Computed values

formula; space group; case; theory; remark; mean defect-induced phonon scattering rate at 0.5 THz [ns⁻¹]; mean defect-induced phonon scattering rate at 1 THz [ns⁻¹]; mean defect-induced phonon scattering rate at 1.5 THz [ns⁻¹]; mean defect-induced phonon scattering rate at 2 THz [ns⁻¹]; mean defect-induced phonon scattering rate at 3 THz [ns⁻¹]; mean defect-induced phonon scattering rate at 4 THz [ns⁻¹]
ZnInGaO4; R3m; vacancy on O's site, ordered model, (3 Ga + 1 Zn)-coordinated O site, charge +2, no free-carrier scattering, 1e20 defects/cm³; PBEsol (partly with r2SCAN force constants) + T-matrix and Boltzmann transport; "the same calculation in r2SCAN missed its lab check on dopants that give free carriers; the defect's scattering is probably a little low; the change in the bonds probably reaches beyond the atoms calculated; the real, disordered material conducts heat much less well; a lower structure may have been missed; this charge state may not be the stable one"; 0.040; 0.58; 2.9; 9.9; 67; 88